DFT results

Formula; System; Method; Remark; Energy of the +3/+1 transition level relative to the valence-band edge of In0.5Ga0.5As [eV]; E_C − E_t (+3/+1, In0.5Ga0.5As) [eV]; (+3/+1) charge transition level above the VBM of amorphous Al2O3 [eV]; Trap depth below the conduction band of amorphous Al2O3, +3/+1 transition [eV]; Energy of the +2/+1 transition level relative to the valence-band edge of In0.5Ga0.5As [eV]; E_C − E_t (+2/+1, In0.5Ga0.5As) [eV]
As-vacancy defect near the Al2O3–In0.5Ga0.5As(001) (cation-terminated) interface; 4.8 Å into the In0.5Ga0.5As from interface 2, the lower cation-terminated (001) face of In0.5Ga0.5As against Al2O3, at a site bonded to 2 Ga + 2 In; HSE06; "one site in one model; one charge is only metastable; this method missed its lab check"; -0.16; 0.68; 1.74; 3.69; -0.47; 0.99